r2SCAN + a Boltzmann size-effect model predicts that hexagonal GaAu2Mg in P6_3/mmc, hexagonal ((10-11) single crystal, in-plane transport perpendicular to [-12-10], fully diffuse surface scattering (p = 0)) (remark: not checked against measurements; its bulk resistivity comes from a calculation that missed its lab check) has a ρ_film (5 nm, 295 K) of 45.5 uOhm cm, a ρ_film (10 nm, 295 K) of 31.8 uOhm cm and a ρ_film (20 nm, 295 K) of 24.4 uOhm cm.

transition-state theory on rev-vdW-DF2//r2SCAN+rVV10 predicts that W(CO)6 adsorbed on bare TiN(100) (1.16 nm² cell) (remark: not checked against measurements) has an Arrhenius activation energy of molecular desorption at 250 °C of 1.09 eV, a log10 of the rate constant for non-dissociative desorption in s⁻¹ at 150 °C of 6.4, a log10 of the rate constant for non-dissociative desorption in s⁻¹ at 250 °C of 8.9, a log10 of the rate constant for non-dissociative desorption in s⁻¹ at 350 °C of 10.6 and a log10 of the rate constant for non-dissociative desorption in s⁻¹ at 450 °C of 11.8.

r2SCAN on HSE06 geometries predicts that the Va_Al-F_O associate in alpha-Al2O3 in R-3c, rhombohedral (charge 0, spin 1, about C1 symmetry, nucleus: Al with 6 O at 1.85 to 1.99 Å, 1.86 Å from the atom with the most spin) has a quadrupole coupling constant C_Q(²⁷Al) of -1.86 MHz and a net unpaired spin inside the atomic Voronoi polyhedron of -0.005 electrons.

LAK on r2SCAN geometries predicts that a Ga atom (bonded to 4 O; to 5 O without the defect; 3.90 Å from the defect) at an O vacancy (charge +2; the missing O was bonded to 3 Ga; nearest metals Ga at 1.9 Å, Ga at 2.0 Å, Ga at 2.1 Å, Ga at 2.7 Å and Ga at 2.9 Å) in amorphous Ga2O3 (a-Ga2O3) (remark: such values missed their lab check; a learned potential made the glass) has a ⁷¹Ga quadrupole coupling constant (C_Q) of 23.9 MHz.

r2SCAN with HSE06 band edges gives Sb_Al in B3 AlP (dopant-favourable growth limit, (Δμ_Sb, Δμ_Al) = (0, -1.49) eV with respect to the elements) (remark: not checked against measurements) a defect formation energy of the +2 charge state for E_F at the valence band edge of -0.88 eV, a defect formation energy of the +1 charge state for E_F at the valence band edge of 0.33 eV, a defect formation energy of the 0 charge state for E_F at the valence band edge of 2.06 eV, a defect formation energy of the -1 charge state for E_F at the valence band edge of 4.55 eV, a defect formation energy of the -2 charge state for E_F at the valence band edge of 7.48 eV and a formation energy with the Fermi level at midgap of 1.40 eV.

LDA gives Ca and Sn co-doped wurtzite AlN (4.17% and 4.17% of cation sites, respectively) (zero external stress, random alloy modelled by one Al44Ca2Sn2N48 SQS) an ε_⊥(0) relative to c at fixed strain of 8.45 and a static relative permittivity ε_r along c at constant strain of 10.12.

harmonic transition-state theory on RPBE//rev-vdW-DF2 gives the reaction cyclo[CCCHCHCH]* → CHCHCHCC* on Ni/Si-terminated NiSi(111) (remark: the surface itself rearranges) a decadic logarithm of the forward rate coefficient in s⁻¹ at 200 °C of -10.8, a decadic logarithm of the forward rate coefficient in s⁻¹ at 300 °C of -6.7, a decadic logarithm of the forward rate coefficient in s⁻¹ at 400 °C of -3.7 and a log10 k_r (s⁻¹) for the reverse reaction at 300 °C of 1.9.

r2SCAN+rVV10//rev-vdW-DF2 predicts that the dissociation of adsorbed Al(N(CH3)2)2(Cp) into adsorbed Al(N(CH3)2)2 and adsorbed Cp on Al/Co-terminated CoAl(110) (remark: the same calculation in rev-vdW-DF2 missed its lab check; the program warned about an electronic state; the energy of spin polarization is rev-vdW-DF2's; the slab's lower magnetic state isn't used) has an energy barrier for the surface reaction from the adsorbed initial state of 0.55 eV.

a collision-limit estimate on r2SCAN-D4//PBE0-D3(BJ) gives the gas-phase reaction Ga(OSiMe3)3 → Ga(OSiMe3)2 + OSiMe3 (remark: not checked against measurements) a log10 of the upper-bound first-order rate constant (s⁻¹) in the high-pressure limit at 200 °C of -25.7, a log10 of the upper-bound first-order rate constant (s⁻¹) in the high-pressure limit at 300 °C of -17.5 and a log10 of the upper-bound first-order rate constant (s⁻¹) in the high-pressure limit at 400 °C of -11.7.

HSE06 gives C_Se in free-standing monolayer 1T-PtSe2 (remark: a charge is only barely stable; such values missed their lab check) a (0/-) defect level above the top of the valence band of 1.89 eV, a (0/-) defect level below the bottom of the conduction band of 0.09 eV and a CTL (0/-1) w.r.t. vacuum of -4.25 eV.

r2SCAN+rVV10 predicts that bis(cyclopentadienyl)dimethylhafnium adsorbed on a full inhibitor layer of 3-hexyne (bound by hexyne → C6H9* + ½ H2; 3.4 per nm²) on W(110) (clean surface) (surface cell area 1.48 nm²) (remark: not checked against measurements) has an energy change on adsorption of the intact molecule (negative if bound) of -0.63 eV.

LAK ΔSCF on r2SCAN geometries gives an O atom (bonded to 2 Zr at 2.03 to 2.09 Å and 1 Hf at 2.05 Å; 3.8 Å into the orthorhombic Hf0.5Zr0.5O2 from the electrode's outer plane that the polarization points away from) in a stack of TiN(111)/orthorhombic Hf0.5Zr0.5O2/TiN(111) stack with 5.6 additional O atoms per nm² (remark: atoms' shifts narrowly missed their lab check; one small model of the interface; the oxide has a head-to-head domain wall; the oxide's binding energies are probably too high) an O 1s BE (vs. E_F, calibrated to one measured line) of 531.25 eV.

r2SCAN predicts that Na_C in cubic diamond (C) (ground-state structure at each charge state q) (remark: the spin is unsure) has a (0/-) defect level above the top of the valence band of 2.80 eV, a pressure coefficient of the (0/-1) charge transition level with respect to the valence band edge of 1 meV/GPa and a rate of change with pressure of E_C − E_T for the (0/-1) level of 4 meV/GPa.

r2SCAN ΔSCF on r2SCAN+rVV10 geometries gives a C atom (in a molecule with no bond to the surface; bonded to 3 H and N; one of 2 alike) of intact adsorbed SiMe3(NMe2) on Si(100)(2×1) with 0.5 ML OH and 0.5 ML H paired on each dimer, with OH confined to one side of the row (surface coverage 0.85 nm⁻²) (remark: not checked against measurements) a C 1s core-electron binding energy (CEBE) relative to that of C with 3 H and one N as bonded neighbours in the free Me3SiNMe2 molecule of -0.79 eV, an initial-state term of the carbon 1s core-level shift (CLS), taking carbon bonded to 3 H and N in an isolated (CH₃)₃SiN(CH₃)₂ molecule as zero of 0.46 eV and a core-hole screening contribution to the C 1s BE shift with respect to C bonded to 3 H and one N in the free Me3SiNMe2 molecule of -1.25 eV.

r2SCAN gives O vacancy decorated with 2 H atoms near the amorphous Al2O3/amorphous InGaZnO4 interface (in the amorphous InGaZnO4, 6.4 Å away from interface 1) (remark: one site in one model; the defect moves or rebonds away from this site; a lower structure may be missing; the passivant doesn't stay bonded at the defect; its depth differs with its charge; includes a wider rearrangement of the stack; not checked against measurements) an interstitial-H binding energy (positive if bound) relative to 2 separate H_i 4.7 Å into amorphous InGaZnO4, Fermi energy at the a-InGaZnO4 VBM of -1.65 eV, a binding energy relative to 2 separated H interstitials 4.7 Å deep in amorphous InGaZnO4 (positive for binding), with the Fermi level at the a-InGaZnO4 midgap of -1.65 eV and a binding energy of 2 H atoms relative to separate interstitials 4.7 Å into amorphous InGaZnO4 (positive if bound), Fermi level at the amorphous InGaZnO4 conduction-band edge of -1.65 eV.

scalar-relativistic CCSD(T) gives an isolated neutral Be–Lu atom pair (lowest state found, E(AB) − E(A) − E(B)) (remark: not checked against measurements) a pair potential V(r) at r = 0.45 Å of 624.9 eV, a pair potential V(r) at r = 0.5 Å of 455.1 eV, a pair potential V(r) at r = 0.6 Å of 257.3 eV, a pair potential V(r) at r = 0.7 Å of 155.6 eV, a pair potential V(r) at r = 0.8 Å of 97.34 eV and a pair potential V(r) at r = 0.9 Å of 61.64 eV.